First-principles data

## Ga2SiTe (I-42d), electrons
HSE06 + spin-orbit coupling results
thermopower at 600 K for a doping level of 1e+18 cm⁻³: -643 μV K⁻¹
thermopower at 600 K for a doping level of 1e+19 cm⁻³: -445 μV K⁻¹
thermopower at 600 K for a doping level of 1e+20 cm⁻³: -254 μV K⁻¹
thermopower at 600 K for a doping level of 1e+21 cm⁻³: -100 μV K⁻¹

## Ti₂InC MAX phase, conduction electrons
HSE06 + spin-orbit coupling results
thermopower at 600 K for a doping level of 1e+18 cm⁻³: 12 μV K⁻¹
thermopower at 600 K for a doping level of 1e+19 cm⁻³: 12 μV K⁻¹
thermopower at 600 K for a doping level of 1e+20 cm⁻³: 12 μV K⁻¹
thermopower at 600 K for a doping level of 1e+21 cm⁻³: 11 μV K⁻¹

## Ag₂HgSnTe₂S₂ (Fmm2, #42), positive charge carriers (holes)
HSE06 + spin-orbit coupling results
thermopower at 600 K for a doping level of 1e+18 cm⁻³: 35 μV K⁻¹
thermopower at 600 K for a doping level of 1e+19 cm⁻³: 414 μV K⁻¹
thermopower at 600 K for a doping level of 1e+20 cm⁻³: 261 μV K⁻¹
thermopower at 600 K for a doping level of 1e+21 cm⁻³: 90 μV K⁻¹

## CaAl₂Si₂O₈ (P2₁, #4), conduction electrons
r²SCAN + spin-orbit coupling results
thermopower at 600 K for a doping level of 1e+18 cm⁻³: -496 μV K⁻¹
thermopower at 600 K for a doping level of 1e+19 cm⁻³: -301 μV K⁻¹
thermopower at 600 K for a doping level of 1e+20 cm⁻³: -126 μV K⁻¹

## Na₃Ca₂TaO₆ (Fddd, #70), positive charge carriers (holes)
HSE06 + spin-orbit coupling results
thermopower at 600 K for a doping level of 1e+18 cm⁻³: 830 μV K⁻¹
thermopower at 600 K for a doping level of 1e+19 cm⁻³: 632 μV K⁻¹
thermopower at 600 K for a doping level of 1e+20 cm⁻³: 433 μV K⁻¹
thermopower at 600 K for a doping level of 1e+21 cm⁻³: 237 μV K⁻¹

## Sr2CaS3 (P-3m1), electrons
r²SCAN + spin-orbit coupling results
thermopower at 600 K for a doping level of 1e+18 cm⁻³: -589 μV K⁻¹
thermopower at 600 K for a doping level of 1e+19 cm⁻³: -391 μV K⁻¹
thermopower at 600 K for a doping level of 1e+20 cm⁻³: -202 μV K⁻¹
thermopower at 600 K for a doping level of 1e+21 cm⁻³: -63 μV K⁻¹

## ThCr₂B₆ (Immm, #71), conduction electrons
r²SCAN + spin-orbit coupling results
remark: The undoped crystal's own electrons and holes change the coefficient by 10 μV/K or more up to 10²¹ per cm³ at 300 K, up to 10²¹ at 600 K and up to 10²¹ at 900 K, and the second set's often at heavier doping and lower temperature too. Those values, of which some even have their sign reversed, hang on the overlap, and on giving electrons and holes the same relaxation time. r2SCAN can close a real gap
thermopower at 600 K for a doping level of 1e+18 cm⁻³: 15 μV K⁻¹
thermopower at 600 K for a doping level of 1e+19 cm⁻³: 15 μV K⁻¹
thermopower at 600 K for a doping level of 1e+20 cm⁻³: 15 μV K⁻¹
thermopower at 600 K for a doping level of 1e+21 cm⁻³: 11 μV K⁻¹

## KSCN (Pbcm), holes
r²SCAN + spin-orbit coupling results
thermopower at 600 K for a doping level of 1e+18 cm⁻³: 713 μV K⁻¹
thermopower at 600 K for a doping level of 1e+19 cm⁻³: 515 μV K⁻¹
thermopower at 600 K for a doping level of 1e+20 cm⁻³: 318 μV K⁻¹
thermopower at 600 K for a doping level of 1e+21 cm⁻³: 131 μV K⁻¹

## AlVMoO₇ (Pnma, #62), conduction electrons
r²SCAN + spin-orbit coupling results
thermopower at 600 K for a doping level of 1e+18 cm⁻³: -751 μV K⁻¹
thermopower at 600 K for a doping level of 1e+19 cm⁻³: -553 μV K⁻¹
thermopower at 600 K for a doping level of 1e+20 cm⁻³: -353 μV K⁻¹
thermopower at 600 K for a doping level of 1e+21 cm⁻³: -145 μV K⁻¹

## MgS (R3m, #160), positive charge carriers (holes)
r²SCAN + spin-orbit coupling results
thermopower at 600 K for a doping level of 1e+18 cm⁻³: 742 μV K⁻¹
thermopower at 600 K for a doping level of 1e+19 cm⁻³: 545 μV K⁻¹
thermopower at 600 K for a doping level of 1e+20 cm⁻³: 351 μV K⁻¹
thermopower at 600 K for a doping level of 1e+21 cm⁻³: 182 μV K⁻¹

## zircon-type TbAsO₄, positive charge carriers (holes)
DFT-HSE06 results
thermopower at 600 K for a doping level of 1e+18 cm⁻³: 842 μV K⁻¹
thermopower at 600 K for a doping level of 1e+19 cm⁻³: 643 μV K⁻¹
thermopower at 600 K for a doping level of 1e+20 cm⁻³: 445 μV K⁻¹
thermopower at 600 K for a doping level of 1e+21 cm⁻³: 249 μV K⁻¹

## TlH₅P₂O₈ (C2/c, #15), conduction electrons
r²SCAN + spin-orbit coupling results
thermopower at 600 K for a doping level of 1e+18 cm⁻³: -725 μV K⁻¹
thermopower at 600 K for a doping level of 1e+19 cm⁻³: -526 μV K⁻¹
thermopower at 600 K for a doping level of 1e+20 cm⁻³: -329 μV K⁻¹
thermopower at 600 K for a doping level of 1e+21 cm⁻³: -138 μV K⁻¹

## rock-salt RbBr (Fm-3m), electrons
HSE06 + spin-orbit coupling results
thermopower at 600 K for a doping level of 1e+18 cm⁻³: -458 μV K⁻¹
thermopower at 600 K for a doping level of 1e+19 cm⁻³: -263 μV K⁻¹
thermopower at 600 K for a doping level of 1e+20 cm⁻³: -100 μV K⁻¹

## double perovskite Ba₂MgTeO₆, positive charge carriers (holes)
HSE06 + spin-orbit coupling results
thermopower at 600 K for a doping level of 1e+18 cm⁻³: 809 μV K⁻¹
thermopower at 600 K for a doping level of 1e+19 cm⁻³: 611 μV K⁻¹
thermopower at 600 K for a doping level of 1e+20 cm⁻³: 413 μV K⁻¹
thermopower at 600 K for a doping level of 1e+21 cm⁻³: 217 μV K⁻¹

## Er₂O₂S (P3̄m1, #164), conduction electrons
DFT-HSE06 results
thermopower at 600 K for a doping level of 1e+18 cm⁻³: -606 μV K⁻¹
thermopower at 600 K for a doping level of 1e+19 cm⁻³: -408 μV K⁻¹
thermopower at 600 K for a doping level of 1e+20 cm⁻³: -220 μV K⁻¹
thermopower at 600 K for a doping level of 1e+21 cm⁻³: -78 μV K⁻¹

## CuInS2 (Pna21), holes
HSE06 + spin-orbit coupling results
thermopower at 600 K for a doping level of 1e+18 cm⁻³: 670 μV K⁻¹
thermopower at 600 K for a doping level of 1e+19 cm⁻³: 473 μV K⁻¹
thermopower at 600 K for a doping level of 1e+20 cm⁻³: 280 μV K⁻¹
thermopower at 600 K for a doping level of 1e+21 cm⁻³: 117 μV K⁻¹